Simulation summary

Task: estimate the scalar-relativistic r2SCAN result for the isolated neutral Tc–Ir diatomic system (lowest electronic state found, relative to the separate atoms) (remark: not checked against measurements; r2SCAN's free Tc atom has a configuration that isn't the lowest in CCSD(T); lacks spin-orbit coupling, which matters here).
Answer: potential energy of interaction with the atoms 1.8 Å apart -1.070 eV and potential energy of interaction with the atoms 2 Å apart -3.428 eV

Task: estimate the ωB97X-D3(BJ) result for gaseous RuCl(CO)4⁺ (singlet, cation of: tetracarbonylchlororuthenium).
Answer: ∠(C–Ru–Cl)_max 163 degrees

Q: What does PBE0-D3(BJ)//ωB97X-D3(BJ) give for the gas-phase dissociative ionization e⁻ + HMe-amd → CH3NCCH3 + NHMe⁺ (rearranged) + 2 e⁻ (parent molecule: N,N'-dimethylacetamidine)?
A: The 0 K thermochemical threshold energy is 9.92 eV.

Task: estimate the harmonic transition-state theory on RPBE//rev-vdW-DF2 result for the reaction Mo((CH3)3CN)2(N(CH3)2)2(NH2)* → Mo((CH3)3CN)2(N(CH3)2)2* + NH2* on Mo/N-terminated β-Mo2N(001).
Answer: log10 k_fwd (s⁻¹) at 200 °C 10.3, log10 k_fwd (s⁻¹) at 300 °C 10.9, log10 k_fwd (s⁻¹) at 400 °C 11.3 and log10 of the reverse rate constant in s⁻¹ at 300 °C, per site at unit coverages 1.7